DFT results

Fe9O10 [P-1] was studied in derived from displacements and Berry phases for the dielectric response (r2SCAN+U), where its mean wavenumber of the polar vibrational modes equals 295 cm⁻¹.

Heusler Co2NbSn was studied in r²SCAN, where its net magnetization equals 0.75 μ_B/atom. When it is measured, the saturation moment per atom is 0.13 μB (L2_1).

Au1 Ca2 Cu9 [#187] was studied in r²SCAN, where its electrical resistivity of a square nanowire 8 nm wide at 300 K (r2SCAN) equals 12.0 micro-ohm cm.

Ga2 P4 Sn1 Zn1 [#31] was studied in r²SCAN, where its heat of formation equals -0.39 eV/atom.

a (201)-oriented α-GeSe surface was studied in r2SCAN+rVV10, where its surface formation energy equals 0.34 J/m².

Au1 Cs2 [#139] was studied in r2SCAN+rVV10, where its net magnetization equals 0.00 μ_B/atom.

Within r2SCAN+DMFT at 600 K with a fixed double counting, paramagnetic, from the conductivity under 0.5 eV, Fe5 Ni4 Si18 [#139] (double counting: fixed, bands: r2scan, kelvin: 600, wavelength: 5000) is found to have a ħω_p (DMFT, σ(ω) integrated from 0 to 0.5 eV) of 5.58 eV.

Within an index that was given by hand, ordered Li3Sc0.5Ga0.5N2 [#199] (gap: HSE06, wavelength: 193, period: 100, width: 30, height: 150) (remark: with an index that was given by hand) is found to have a 193 nm extinction ratio as a wire-grid polarizer of 47.8 dB, an optical transmission through the wire-grid polarizer (WGP) at 193 nm of 28 %, a n_film(193 nm) of 2.17 and an extinction coefficient κ of the film at a wavelength of 193 nm of 1.15.

La1 Te3 [#63] was studied in r²SCAN, where its heat of formation equals -1.24 eV/atom.

Within r2SCAN+U, maricite NaNiPO4 is found to have an atomic volume of 10.5 Å³/atom.

Within r²SCAN, the (001) surface of Mo2Pt [Cmcm] is found to have a surface formation energy of 2.37 J/m².

Within r²SCAN, a (001)-oriented Be4 Cu3 Ga1 Ni2 surface [#123] (nonmagnetic calculation) is found to have a surface formation energy of 1.30 J/m².

Ge2 O16 Th1 Zr5 [#3] (temperature: 300) was studied in Boltzmann equation in PET-MAD, on a structure that the potential relaxed and DFT didn't, where its wave-like tunneling fraction of κ_L at 300 K from the Boltzmann transport equation with a machine learning potential equals 27.82 %, its fraction of the scattering of heat-carrying phonons arising from four-phonon (4ph) processes at 300 K in a Boltzmann transport calculation with a machine learning interatomic potential (MLIP) equals 7.2 %, its phonon MFP at 50% of cumulative κ_L at 300 K from the Boltzmann transport equation with an MLIP equals 4.4 nm, its lattice thermal conductivity along the a axis at 300 K from the Boltzmann transport equation with a machine learning interatomic potential equals 3.01 W/m-K, its BTE-calculated LTC along the b axis at 300 K using a machine-learning force field (MLFF) equals 2.61 W/m-K and its c-axis κ_lat at 300 K from Boltzmann transport with a machine-learned force field equals 1.45 W/m-K.

Nb1 S8 Zr6 [#225] was studied in r²SCAN (remark: the magnetic order is undecided), where its largest atom-resolved magnetic moment equals 0.44 μB, its magnetization equals 0.01 T and its absolute spin polarisation at the Fermi level equals 12 %.

Within r2SCAN+rVV10, O1 Sn3 Ti5 [#193] is found to have a crystal density of 6.85 g/cm³, an energy relative to the most stable decomposition products of 10 meV/atom, an energy of cohesion of 5.17 eV/atom and a DOS at E_F of 0.60 per eV per atom.

Sn3Ge5Si2O20 [P2] was studied in r²SCAN, where its calculated band-gap energy equals 2.76 eV.

Within PBEsol, C1 Cd1 Sc2 [#129] is found to have a net magnetization of 0.00 μ_B/atom.

Sr3LuBi3 [R3c] was studied in derived from AMSET without the carriers' screening of phonons (r2SCAN's bands fitted to HSE06's, with spin-orbit coupling), and from the phonons' Boltzmann equation (r2SCAN+rVV10), where its n-type zT_max at 600 K with κ_lat extrapolated from 300 K equals 0.56.

Within r²SCAN, V3GeC2 [P63/mmc] is found to have a heat of formation of -0.54 eV/atom.

Al4 C4 Ge1 [#186] was studied in HSE06, where its calculated direct gap E_g^dir equals 1.98 eV.

Within r²SCAN, Sc7Al [P-6m2] is found to have an atomic volume of 23.5 Å³/atom.

Within r²SCAN, a (110)-oriented B2 Mo2 Ta5 W2 surface [#65] is found to have a surface formation energy of 3.66 J/m².

Al1 As3 In4 Li2 Se4 [#119] was studied in r2SCAN+rVV10, where its atomic volume equals 25.9 Å³/atom.

F3 In1 [#63] was studied in r²SCAN, where its shear modulus G equals 23 GPa and its elastic modulus (E) equals 52 GPa.

Hf1 O9 Pb3 Sn2 [#147] was studied in Meep, on r2SCAN+rVV10 with the gap of HSE06, where its 193 nm extinction ratio as a wire-grid polarizer equals 51.7 dB and its optical transmission through the wire-grid polarizer (WGP) at 193 nm equals 27 %.

Within derived from HSE06 and from r2SCAN's bands fitted to HSE06's (with spin-orbit coupling), 6H-GaP (temperature: 300, bands: hse06, carriers: holes, doping: 19) is found to have a calculated E_g (with SOC) of 2.20 eV. Measurements on GaP (zinc-blende, F-43m) find a band gap of 2.3 eV (indirect).

B1 La1 O5 Si1 [#144] was studied in r²SCAN, where its net magnetization equals 0.00 μ_B/atom.

Al1 Co3 O6 [#7] was studied in r²SCAN, where its lattice thermal conductivity along the most conductive direction at 300 K (BTE, r2SCAN) equals 68.77 W/m-K.

Within r²SCAN, K2 O1 Rb4 [#139] is found to have an atomic volume of 61.2 Å³/atom.

Within r²SCAN, ZnNi4O6 [Cmcm] is found to have an atomic volume of 9.1 Å³/atom.

Within r²SCAN, Nb8V2Tc4O7 [P4/mmm] is found to have a heat of formation of -1.51 eV/atom.

CuCrS2 [P63mc] was studied in HSE06, on the structure from r2SCAN+rVV10, of the electrons alone, at long wavelengths, where its optical refractive index equals 3.136 and its birefringence equals 0.176.